4H-carborundum, Pb at the Si position, polytype 4H, site Si_h, defect charge q = 0, defect conc. 1E20/cm3, directional avg.
functional: r²SCAN + T-matrix and Boltzmann transport
remark: this method missed its lab check
relative decrease in lattice thermal conductivity κL at room temperature: 68 %
300 K thermal resistivity rise due to defects: 5.0 m K/kW

IGZO in R3m, oxygen vacancies, 1×10^20 uncharged defects per cm³ at O positions with 1 Ga and 3 In in the first shell, ordered lattice, mean over all directions
functional: r²SCAN + T-matrix and Boltzmann transport
remark: this method missed its lab check; the real, disordered material conducts heat much less well; probably a little high, from the phonon mesh; a lower structure may have been missed; this charge state may not be the stable one
relative decrease in lattice thermal conductivity κL at room temperature: 28 %
300 K thermal resistivity rise due to defects: 15 m K/kW

zinc-blende boron monophosphide in F-43m, Ru at the B position, charge +1, defect conc. 1E20 cm-3, w/o free-carrier scattering
functional: PBEsol (partly with r²SCAN force constants) + T-matrix and Boltzmann transport
remark: the same calculation in r2SCAN missed its lab check on dopants that give free carriers; from a small supercell, whose images affect the defect strongly
relative decrease in lattice thermal conductivity κL at room temperature: 70 %
300 K thermal resistivity rise due to defects: 4.6 m K/kW

gallium mononitride, Al in an interstitial position, q = +3, defect density 1×10²⁰ cm⁻³, without phonon-carrier scattering, orientational average
functional: r²SCAN + T-matrix and Boltzmann transport
remark: this method missed its lab check on dopants that give free carriers; the defect's scattering is probably a little low
relative decrease in lattice thermal conductivity κL at room temperature: 68 %
300 K thermal resistivity rise due to defects: 8.9 m K/kW

MgO in Fm-3m, F on O's site, charge +1, no free-carrier scattering, 1e20 defects/cm³
functional: r²SCAN + T-matrix and Boltzmann transport
remark: this method missed its lab check on dopants that give free carriers; the defect's scattering is probably a little low
relative decrease in lattice thermal conductivity κL at room temperature: 8.4 %
300 K thermal resistivity rise due to defects: 1.7 m K/kW

cubic boron monoarsenide in F-43m, C at the As position, charge -1, defect conc. 1E20 cm-3, w/o free-carrier scattering
functional: r²SCAN + T-matrix and Boltzmann transport
remark: this method missed its lab check on dopants that give free carriers
relative decrease in lattice thermal conductivity κL at room temperature: 85 %
300 K thermal resistivity rise due to defects: 3.9 m K/kW

beta-trisilicon tetranitride, Sn at the Si position, charge state 0, defect concentration 1×10²⁰ cm⁻³, orientational average
functional: PBEsol (partly with r²SCAN force constants) + T-matrix and Boltzmann transport
remark: the same calculation in r2SCAN missed its lab check; may not be converged in the phonon mesh; this method makes the pure crystal's conductivity far too high; a defect's relative effect may be much too large
relative decrease in lattice thermal conductivity κL at room temperature: 64 %

monoclinic gallium sesquioxide, oxygen vacancies, threefold-coordinated O site with two tetrahedral Ga neighbors, +2 charge state, free-carrier scattering neglected, defect concentration 1×10²⁰ cm⁻³, directionally averaged
functional: PBEsol (partly with r²SCAN force constants) + T-matrix and Boltzmann transport
remark: the same calculation in r2SCAN missed its lab check on dopants that give free carriers; the defect's scattering is probably a little low; probably a little high, from the phonon mesh; a lower structure may have been missed; this charge state may not be the stable one
relative decrease in lattice thermal conductivity κL at room temperature: 26 %
300 K thermal resistivity rise due to defects: 21 m K/kW

aluminium arsenide, P at the Al position, charge +2, defect conc. 1E20 cm-3, w/o free-carrier scattering
functional: r²SCAN + T-matrix and Boltzmann transport
remark: this method missed its lab check on dopants that give free carriers; the defect's scattering is probably a little low
relative decrease in lattice thermal conductivity κL at room temperature: 41 %
300 K thermal resistivity rise due to defects: 7.0 m K/kW

zinc-blende GeSi in F-43m, interstitial O, ordered model, neutral, 1e20 defects/cm³
functional: HSE06 (partly with r²SCAN force constants) + T-matrix and Boltzmann transport
remark: the same calculation in r2SCAN missed its lab check; from a small supercell, whose images affect the defect strongly; the real, disordered material conducts heat much less well; rough, as an atom is too loosely held to be harmonic
relative decrease in lattice thermal conductivity κL at room temperature: 50 %
300 K thermal resistivity rise due to defects: 7.5 m K/kW

C in Fd-3m, Cu on C's site, neutral, 3 unpaired electrons, 1e20 defects/cm³
functional: PBEsol (partly with r²SCAN force constants) + T-matrix and Boltzmann transport
remark: the same calculation in r2SCAN missed its lab check; leaves out scattering by the defect's spin or reorientation; from a small supercell, whose images affect the defect strongly
relative decrease in lattice thermal conductivity κL at room temperature: 74 %
300 K thermal resistivity rise due to defects: 1.3 m K/kW

indium monoarsenide, F at the As position, charge state +2, off-center F, free-carrier scattering neglected, defect concentration 1×10²⁰ cm⁻³
functional: PBEsol (partly with r²SCAN force constants) + T-matrix and Boltzmann transport
remark: the same calculation in r2SCAN missed its lab check on dopants that give free carriers; the defect's scattering is probably a little low; the host's gap nearly or wholly closes in this functional; rough, as a distortion around the defect is nearly unstable
relative decrease in lattice thermal conductivity κL at room temperature: 66 %
300 K thermal resistivity rise due to defects: 92 m K/kW